compound & space group & system & method & result \\
\hline
sodium silver yttrium chloride NaAg$_{2}$YCl$_{6}$ & R-3, rhombohedral & - & DFT-LDA & volume per atom 24 A^3/atom \\
rubidium silver gold sulfide RbAg$_{2}$AuS$_{2}$ & C2/m, monoclinic & -1.6% (010) biaxial strain & HSE & computed energy band gap 2.5 eV \\
CrB-type NbB & Cmcm & +0.8% biaxial strain in the (001) plane & SevenNet-0 (machine-learned potential) & minimum optical phonon frequency ω$_{min}$ at the Γ point (imaginary modes negative) 122.2 cm⁻¹ \\
Mg$_{2}$SnSiN$_{4}$ & I-42m, tetragonal & -4.5% axial strain along [100] at fixed cross-section & r2SCAN+D3(BJ) & total (electronic + ionic) dielectric constant 8 \\